Calculated properties

orthorhombic tungsten chromium molybdenum oxide (W2CrMoO12) (Pmm2, No. 25) / DFT-PBEsol / mean separation ⟨d⟩ between chromium and its 4 closest neighbors 1.707 angstrom